Calculations on Ca4As2Te [Fd-3m, cubic] with r²SCAN+rVV10 yield an elastic modulus c11 of 42.2 GPa, an elastic modulus c12 of 33.1 GPa and an elastic modulus c44 of 14.0 GPa.
With r²SCAN+rVV10, we obtain for IrTe6Cl3 [R-3c, rhombohedral] an elastic modulus c11 of 42.6 GPa, an elastic modulus c12 of 13.1 GPa, an elastic modulus c13 of 13.9 GPa, an elastic modulus c33 of 66.2 GPa, an elastic modulus c44 of 4.6 GPa and an elastic modulus c14 of 5.9 GPa.
Calculations on CrK2H2F8 [P21/c, monoclinic] with r²SCAN+U yield an elastic modulus c11 of 36.5 GPa, an elastic modulus c12 of 17.8 GPa, an elastic modulus c13 of 10.3 GPa, an elastic modulus c22 of 42.5 GPa, an elastic modulus c23 of 10.9 GPa and an elastic modulus c33 of 24.7 GPa.
With r²SCAN, we obtain for Ir4MgY2Ge3 [P-4m2, tetragonal] an elastic modulus c11 of 211 GPa, an elastic modulus c12 of 134 GPa, an elastic modulus c13 of 129 GPa, an elastic modulus c33 of 213 GPa, an elastic modulus c44 of 42.7 GPa and an elastic modulus c66 of 73.9 GPa.
Calculations on TaBa2N3 [Cmcm, orthorhombic] with r²SCAN yield an elastic modulus c44 of 46.1 GPa, an elastic modulus c55 of 22.0 GPa and an elastic modulus c66 of 15.8 GPa.
Calculations on monoclinic barium carbonate with r²SCAN yield an elastic modulus c44 of 16.5 GPa, an elastic modulus c55 of 15.0 GPa, an elastic modulus c66 of 36.9 GPa, an elastic modulus c15 of -12.4 GPa, an elastic modulus c25 of -3.1 GPa and an elastic modulus c35 of -20.9 GPa.
Calculations on CuLaS2 [P21/c, monoclinic] with r²SCAN yield an elastic modulus c44 of 42.2 GPa, an elastic modulus c55 of 35.8 GPa, an elastic modulus c66 of 50.7 GPa, an elastic modulus c15 of 3.2 GPa, an elastic modulus c25 of -4.4 GPa and an elastic modulus c35 of -4.0 GPa.
Calculations on Mg4N2S [Cmcm, orthorhombic] with r²SCAN yield an elastic modulus c44 of 83.8 GPa, an elastic modulus c55 of 38.0 GPa and an elastic modulus c66 of 31.6 GPa.
With r²SCAN+U+rVV10, we obtain for CoAs4F18 [P21/c, monoclinic] an elastic modulus c44 of 9.9 GPa, an elastic modulus c55 of 10.2 GPa, an elastic modulus c66 of 10.6 GPa, an elastic modulus c15 of 2.5 GPa, an elastic modulus c25 of 0.2 GPa and an elastic modulus c35 of 3.8 GPa.
With r²SCAN, we obtain for Mg7La3Ge4 [C2/m, monoclinic] an elastic modulus c44 of 53.6 GPa, an elastic modulus c55 of 30.8 GPa, an elastic modulus c66 of 49.4 GPa, an elastic modulus c15 of -4.6 GPa, an elastic modulus c25 of 0.9 GPa and an elastic modulus c35 of 2.3 GPa.
Calculations on Y5GeTe4 [I4/m, tetragonal] with r²SCAN+rVV10 yield an elastic modulus c16 of 18.4 GPa.
Calculations on La4CoCu2 [C2/m] with r²SCAN yield an elastic modulus c46 of 1.7 GPa.
With r²SCAN, we obtain for PrRbHP3O10 [P-1, triclinic] an elastic modulus c45 of 5.2 GPa, an elastic modulus c46 of 4.9 GPa and an elastic modulus c56 of 5.8 GPa.
Calculations on ferrous thiocyanate [C2/m, monoclinic] with r²SCAN+rVV10 yield an elastic modulus c44 of 10.9 GPa, an elastic modulus c55 of 3.8 GPa, an elastic modulus c66 of 15.8 GPa, an elastic modulus c15 of 0.8 GPa, an elastic modulus c25 of 0.8 GPa and an elastic modulus c35 of 0.7 GPa.
Calculations on hollandite-type Cr4KO8 with r²SCAN+U yield an elastic modulus c16 of -14.1 GPa.
With r²SCAN+rVV10, we obtain for C6H8N2O6 [P-1, triclinic] an elastic modulus c11 of 61.8 GPa, an elastic modulus c12 of 21.6 GPa, an elastic modulus c13 of 22.6 GPa, an elastic modulus c22 of 34.2 GPa, an elastic modulus c23 of 9.8 GPa and an elastic modulus c33 of 21.4 GPa.
Calculations on IrNiSr [Imma, orthorhombic] with r²SCAN yield an elastic modulus c11 of 206 GPa, an elastic modulus c12 of 93.3 GPa, an elastic modulus c13 of 108 GPa, an elastic modulus c22 of 165 GPa, an elastic modulus c23 of 79.1 GPa and an elastic modulus c33 of 165 GPa.
Calculations on Zr4CTe5 [C2/m, monoclinic] with r²SCAN+rVV10 yield an elastic modulus c46 of 0.1 GPa.
Calculations on Al(OH)2I·2H2O [C2/c] with r²SCAN+rVV10 yield an elastic modulus c44 of 14.0 GPa, an elastic modulus c55 of 17.3 GPa, an elastic modulus c66 of 5.6 GPa, an elastic modulus c15 of -1.8 GPa, an elastic modulus c25 of 4.4 GPa and an elastic modulus c35 of -12.2 GPa.
With r²SCAN, we obtain for Ti2GeSi [Amm2] an elastic modulus c11 of 265 GPa, an elastic modulus c12 of 118 GPa, an elastic modulus c13 of 66.6 GPa, an elastic modulus c22 of 215 GPa, an elastic modulus c23 of 67.3 GPa and an elastic modulus c33 of 331 GPa.
With r²SCAN, we obtain for V2Co3Pt3 [Pmmm] an elastic modulus c11 of 340 GPa, an elastic modulus c12 of 143 GPa, an elastic modulus c13 of 136 GPa, an elastic modulus c22 of 335 GPa, an elastic modulus c23 of 161 GPa and an elastic modulus c33 of 266 GPa.
Calculations on HoP5 [P21/m] with r²SCAN yield an elastic modulus c46 of -5.8 GPa.
With r²SCAN+rVV10, we obtain for C10H14CoN8O2 [P-1, triclinic] an elastic modulus c11 of 27.8 GPa, an elastic modulus c12 of 12.9 GPa, an elastic modulus c13 of 13.5 GPa, an elastic modulus c22 of 49.1 GPa, an elastic modulus c23 of 11.3 GPa and an elastic modulus c33 of 26.7 GPa.
With r²SCAN+rVV10, we obtain for C6H4BrNO2Pb [C2/c, monoclinic] an elastic modulus c11 of 22.7 GPa, an elastic modulus c12 of 11.7 GPa, an elastic modulus c13 of 11.7 GPa, an elastic modulus c22 of 37.5 GPa, an elastic modulus c23 of 11.3 GPa and an elastic modulus c33 of 19.1 GPa.